Calculated properties

Q: What does r²SCAN with hybrid band edges give for the 1L MoS2/La0.8Sc0.2O1.5 interface (remark: a learned potential made the glass; this method failed its lab check)?
A: The ΔEc (insulator relative to the semiconductor) is 3.79 eV and the ΔEv (semiconductor relative to the insulator) is -0.552 eV.

Task: estimate the r²SCAN with hybrid band edges result for the 4H-SiC/Ge0.9Ta0.1O2.05 interface (remark: a learned potential made the glass; this method failed a lab check: barrier for electrons).
Answer: ΔEc (insulator relative to the semiconductor) 0.275 eV

Task: estimate the r²SCAN with HSE06 band edges result for a film of Sc on CdZnTe2(110) (remark: this method failed a lab check: a barrier's change between two contacts on one III–V crystal; this method failed a lab check: a barrier's change between two nitrides or other such compounds on Si or Ge).
Answer: n-type Schottky barrier height 0.22 eV and p-type Schottky barrier height 1.26 eV

Q: What does r²SCAN+rVV10 with HSE06 band edges give for C2/c Cu6Sn5(110) on Cmcm InI(111) (remark: this method failed a lab check: a barrier's change between two metals on one substrate)?
A: The n-type Schottky barrier height is 0.97 eV and the p-type Schottky barrier height is 0.45 eV.

Q: What does r²SCAN+rVV10 with HSE06 band edges give for 1L SnS supported on TiS2 (remark: this method failed a lab check: a barrier's change between two contacts, against spectra)?
A: The n-type Schottky barrier height is 1.908 eV and the p-type Schottky barrier height is 0.23 eV.

Task: estimate the r²SCAN+rVV10 with HSE06 band edges result for Pa-3 PdAs2(110) on Fm-3m ZrO2(110) (remark: this method failed a lab check: a barrier's change between two metals on one substrate).
Answer: n-type Schottky barrier height 1.35 eV and p-type Schottky barrier height 3.65 eV

Task: estimate the r²SCAN+rVV10 with HSE06 band edges result for lithium metasilicate-type Li2SiO3(100) covered by Rh(111).
Answer: n-type Schottky barrier height 3.42 eV

Q: What does r²SCAN with HSE06 band edges give for WSi2 on CdS(0001) (remark: this method failed a lab check: a barrier's change between two contacts on one III–V crystal; this method failed a lab check: a barrier's change between two nitrides or other such compounds on Si or Ge)?
A: The n-type Schottky barrier height is -0.07 eV and the p-type Schottky barrier height is 2.24 eV.

Q: What does r²SCAN with HSE06 band edges give for a film of LaPd5 on diamond(001) (remark: this method failed its lab check)?
A: The n-type Schottky barrier height is 4.14 eV and the p-type Schottky barrier height is 1.15 eV.

Q: What does r²SCAN+rVV10 with HSE06 band edges give for the TiTc(110)/InP(110) contact (remark: this method failed a lab check: a barrier's change between two metals on one substrate)?
A: The n-type Schottky barrier height is -0.03 eV and the p-type Schottky barrier height is 1.41 eV.

Q: What does r²SCAN+rVV10 with HSE06 band edges give for TiAl(101) on HfO2(−111) (baddeleyite structure)?
A: The n-type Schottky barrier height is 1.58 eV.

Q: What does r²SCAN+rVV10 with HSE06 band edges give for the Cu2GeTe3(010)/rhombohedral CuAlO2(01-12) contact (remark: this method failed a lab check: a barrier's change between two metals on one substrate)?
A: The n-type Schottky barrier height is 1.95 eV and the p-type Schottky barrier height is 1.55 eV.

Task: estimate the r²SCAN with HSE06 band edges result for a film of HfZn2 on ZnO(10-10) (remark: this method failed its lab check).
Answer: n-type Schottky barrier height -0.41 eV and p-type Schottky barrier height 2.91 eV

Task: estimate the r²SCAN with HSE06 band edges result for a film of MgCu2 on ZnS(110) (remark: this method failed its lab check).
Answer: n-type Schottky barrier height 1.39 eV and p-type Schottky barrier height 1.97 eV

Q: What does r²SCAN with HSE06 band edges give for a film of PtGe on β-Ga2O3(100) (remark: this method failed its lab check)?
A: The n-type Schottky barrier height is 0.80 eV and the p-type Schottky barrier height is 3.38 eV.

Task: estimate the r²SCAN with HSE06 band edges result for a film of LuSi on Si(111), with segregated Y (remark: this method failed its lab check).
Answer: n-type Schottky barrier height 0.41 eV and p-type Schottky barrier height 0.71 eV

Task: estimate the r²SCAN with HSE06 band edges result for a film of V3Si on Si(111), with segregated S (remark: this method failed its lab check).
Answer: n-type Schottky barrier height 0.63 eV and p-type Schottky barrier height 0.49 eV

Q: What does r²SCAN with HSE06 band edges give for a film of MoIr on Ge(001) (remark: this method failed its lab check)?
A: The n-type Schottky barrier height is 0.49 eV and the p-type Schottky barrier height is 0.16 eV.

Task: estimate the r²SCAN+rVV10 with HSE06 band edges result for the fcc Co(111)/BaGeF6(11-20) contact (remark: this method failed a lab check: a barrier's change between two metals on one substrate).
Answer: n-type Schottky barrier height 2.54 eV and p-type Schottky barrier height 6.01 eV

Q: What does r²SCAN with HSE06 band edges give for NiSb2 on GaN(10-10) (remark: this method failed its lab check)?
A: The n-type Schottky barrier height is 0.98 eV and the p-type Schottky barrier height is 2.17 eV.

Task: estimate the r²SCAN+rVV10 with HSE06 band edges result for the HfH2(101)/Nb2O5(001) contact (remark: this method failed a lab check: a barrier's change between two metals on one substrate).
Answer: n-type Schottky barrier height 0.26 eV and p-type Schottky barrier height 3.84 eV

Task: estimate the r²SCAN with hybrid band edges result for amorphous Ga0.9Be0.1O1.05N0.26 on GaN (remark: a learned potential made the glass; this method failed a lab check: barrier for electrons).
Answer: ΔEc (insulator relative to the semiconductor) 0.547 eV

Q: What does HSE give for N in place of Si at the interface of PtSi(110) on Si(111) (1.3×10¹⁴ per cm²) (remark: another sort of site lies lower; an idealized interface; the same calculation in r2SCAN failed its lab check)?
A: The n-type Schottky barrier ΦBn is 0.81 eV and the hole barrier height is 0.34 eV.

Q: What does r²SCAN with HSE06 band edges give for a film of RhSi on Si(111), with segregated Be (remark: this method failed its lab check)?
A: The n-type Schottky barrier height is 0.71 eV and the p-type Schottky barrier height is 0.41 eV.